{"formula": "ScInAlN3", "sg": "P3m1", "case": "+2% biaxial strain in the (0001) plane, other dimensions held", "xc": "DFT-PBEsol", "energy relative to the unstrained cell [meV/atom]": 13.55, "mean in-plane stress, positive in tension [GPa]": 9.831}
{"formula": "CaPtAs2O8", "sg": "C2/m", "case": "+2% biaxial strain in the (001) plane", "xc": "optB86b-vdW", "energy relative to the unstrained cell [meV/atom]": 3.001, "mean in-plane stress, positive in tension [GPa]": 2.132}
{"formula": "NaCuC2", "sg": "P4/mmm", "case": "-1% uniaxial strain along [100]", "xc": "MACE-MPA-0 (machine-learned potential)", "energy relative to the unstrained cell [meV/atom]": 0.229, "uniaxial stress, positive in tension [GPa]": -0.410}
{"formula": "rutile germanium(IV) oxide", "case": "[001]–[100] shear strain: +5.4%", "xc": "MACE-MPA-0 (machine-learned potential)", "energy relative to the unstrained cell [meV/atom]": 12.18, "shear stress [GPa]": 7.376}
{"formula": "Ti₆IrBi", "sg": "Pm3̄, cubic", "case": "+0.5% biaxial strain parallel to (001)", "xc": "PET-OMat-S (machine-learned potential)", "energy relative to the unstrained cell [meV/atom]": 0.664, "mean in-plane stress, positive in tension [GPa]": 1.188}
{"formula": "ordered Mg₀.₇₅Zn₀.₂₅O", "sg": "Pmmm, orthorhombic", "case": "uniaxial strain ε = -1% along [010]", "xc": "DFT (r2SCAN)", "energy relative to the unstrained cell [meV/atom]": 0.779, "uniaxial stress, positive in tension [GPa]": -2.547}
{"formula": "ordered AlP₀.₅Sb₀.₅", "sg": "R3m, rhombohedral", "case": "-3% biaxial strain parallel to (101̄0)", "xc": "MS1", "energy relative to the unstrained cell [meV/atom]": 21.05, "mean in-plane stress, positive in tension [GPa]": -4.618}
{"formula": "Cd₃Zn₃S₂Te₄", "sg": "Cm, monoclinic", "case": "+0.5% biaxial strain parallel to (001)", "xc": "DFT (r2SCAN)", "energy relative to the unstrained cell [meV/atom]": 0.415, "mean in-plane stress, positive in tension [GPa]": 0.459}
{"formula": "ordered PbS₀.₄Se₀.₆", "sg": "I4/mmm, tetragonal", "case": "-1.5% biaxial strain parallel to (001)", "xc": "AM05", "energy relative to the unstrained cell [meV/atom]": 6.133, "mean in-plane stress, positive in tension [GPa]": -2.460}
{"formula": "B₂PAs", "sg": "I4̄2d, tetragonal", "case": "uniaxial strain ε = -1.5% along [110]", "xc": "DFT (r2SCAN)", "energy relative to the unstrained cell [meV/atom]": 3.274, "uniaxial stress, positive in tension [GPa]": -5.610}
{"formula": "PtS", "sg": "P42/mmc", "case": "-1.5% uniaxial strain along [100]", "xc": "DFT-PBEsol", "energy relative to the unstrained cell [meV/atom]": 2.179, "uniaxial stress, positive in tension [GPa]": -2.283}
{"formula": "Be2Sn2P3As", "sg": "C2", "case": "+2.4% biaxial strain in the (001) plane, other dimensions held", "xc": "SevenNet-0+D3(BJ) (machine-learned potential)", "energy relative to the unstrained cell [meV/atom]": 11.97, "mean in-plane stress, positive in tension [GPa]": 3.812}
{"formula": "rocksalt magnesium selenide", "sg": "Fm3̄m, cubic", "case": "uniaxial strain ε = +2.4% along [001]", "xc": "PET-OMat-S (machine-learned potential)", "energy relative to the unstrained cell [meV/atom]": 3.493, "uniaxial stress, positive in tension [GPa]": 2.115}
{"formula": "ordered In₀.₅Al₀.₅Sb₀.₂₅As₀.₇₅", "sg": "P4̄m2, tetragonal", "case": "uniaxial strain ε = -1.5% along [001]", "xc": "MACE-MPA-0 (machine-learned potential)", "energy relative to the unstrained cell [meV/atom]": 0.784, "uniaxial stress, positive in tension [GPa]": -0.592}
{"formula": "BaMnWO₆", "sg": "P312, trigonal", "case": "uniaxial strain ε = -2% along [112̄0]", "xc": "CHGNet 0.3.0 (machine-learned potential)", "energy relative to the unstrained cell [meV/atom]": 1.494, "uniaxial stress, positive in tension [GPa]": -1.514}
{"formula": "CsCu₂BiCl₆", "sg": "R3̄, rhombohedral", "case": "-3% [0001] uniaxial strain, lateral dimensions fixed", "xc": "DFT-PBEsol", "energy relative to the unstrained cell [meV/atom]": 1.672, "uniaxial stress, positive in tension [GPa]": -0.562}
{"formula": "LaBrClI", "sg": "Pm, monoclinic", "case": "[100]–[010] shear strain: +2.25%", "xc": "r2SCAN+SOC", "energy relative to the unstrained cell [meV/atom]": 1.078, "shear stress [GPa]": 0.474}
{"formula": "K₃InBr₄", "sg": "I4/mmm, tetragonal", "case": "+3.6% biaxial strain parallel to (001)", "xc": "DFT (r2SCAN)", "energy relative to the unstrained cell [meV/atom]": 10.74, "mean in-plane stress, positive in tension [GPa]": 1.187}
{"formula": "Mg₆SO₃Se₂", "sg": "P1, triclinic", "case": "+2% biaxial strain parallel to (100)", "xc": "DFT (r2SCAN)", "energy relative to the unstrained cell [meV/atom]": 6.267, "mean in-plane stress, positive in tension [GPa]": 2.840}
{"formula": "γ-gallium monoselenide", "case": "uniaxial strain ε = -0.8% along [112̄0]", "xc": "BEEF-vdW", "energy relative to the unstrained cell [meV/atom]": 0.411, "uniaxial stress, positive in tension [GPa]": -0.582}
{"formula": "wurtzite gallium monophosphide", "sg": "P6₃mc, hexagonal", "case": "+0.5% biaxial strain parallel to (112̄0)", "xc": "GFN1-xTB (tight binding)", "energy relative to the unstrained cell [meV/atom]": 0.500, "mean in-plane stress, positive in tension [GPa]": 0.708}
{"formula": "AgBS2", "sg": "C2/c", "case": "-1% biaxial strain in the (001) plane", "xc": "r2SCAN+D3(BJ)", "remark": "doubtful: it relaxed to a cell whose proportions differ from the given one's by over 8%", "energy relative to the unstrained cell [meV/atom]": 1.124, "mean in-plane stress, positive in tension [GPa]": -0.987}
{"formula": "YSH", "sg": "P63/mmc", "case": "-2% biaxial strain in the (11-20) plane", "xc": "SCAN+rVV10", "energy relative to the unstrained cell [meV/atom]": 9.668, "mean in-plane stress, positive in tension [GPa]": -4.796}
{"formula": "full-Heusler TaFe₂Al", "case": "+1.6% biaxial strain parallel to (110)", "xc": "DFT-PBEsol", "energy relative to the unstrained cell [meV/atom]": 9.092, "mean in-plane stress, positive in tension [GPa]": 7.207}
{"formula": "AgCu8", "sg": "I4/mmm", "case": "+2.4% biaxial strain in the (001) plane", "xc": "GFN1-xTB (tight binding)", "energy relative to the unstrained cell [meV/atom]": 2.303, "mean in-plane stress, positive in tension [GPa]": 0.893}
{"formula": "Hf2TiS6", "sg": "P-3m1", "case": "+2% biaxial strain in the (0001) plane, other dimensions held", "xc": "MACE-MPA-0+D3(BJ) (machine-learned potential)", "energy relative to the unstrained cell [meV/atom]": 8.966, "mean in-plane stress, positive in tension [GPa]": 3.305}
{"formula": "Cd₂GeSe₄", "sg": "I4̄2m, tetragonal", "case": "+0.8% biaxial strain parallel to (001)", "xc": "MACE-MPA-0 (machine-learned potential)", "energy relative to the unstrained cell [meV/atom]": 0.262, "mean in-plane stress, positive in tension [GPa]": 0.172}
{"formula": "MgCdZnO₃", "sg": "P3m1, trigonal", "case": "ε_biax = -1.5% in the (0001) plane, all other strains zero", "xc": "PET-MAD-S 1.6 (machine-learned potential)", "energy relative to the unstrained cell [meV/atom]": 4.942, "mean in-plane stress, positive in tension [GPa]": -4.134}
{"formula": "Mg3Cu2In", "sg": "P4/mmm", "case": "-1.5% biaxial strain in the (001) plane", "xc": "hybrid DFT (HSE06)", "remark": "doubtful: this method may have relaxed the cell to another structure than the given one", "energy relative to the unstrained cell [meV/atom]": 2.373, "mean in-plane stress, positive in tension [GPa]": -1.093}
{"formula": "O1-nickel(IV) oxide", "case": "uniaxial strain ε = -1.6% along [11̄00]", "xc": "vdW-DF2", "remark": "doubtful: it relaxed to a cell whose proportions differ from the given one's by over 8%", "energy relative to the unstrained cell [meV/atom]": 2.495, "uniaxial stress, positive in tension [GPa]": -4.473}
{"formula": "BaSr2CaTe4", "sg": "P2/m", "case": "-0.5% biaxial strain in the (100) plane", "xc": "rev-vdW-DF2", "energy relative to the unstrained cell [meV/atom]": 0.359, "mean in-plane stress, positive in tension [GPa]": -0.310}
{"formula": "YPb₂SbO₆", "sg": "C2/m, monoclinic", "case": "[001]–[010] shear strain: +4.5%", "xc": "MACE-MPA-0 (machine-learned potential)", "energy relative to the unstrained cell [meV/atom]": 5.485, "shear stress [GPa]": 2.643}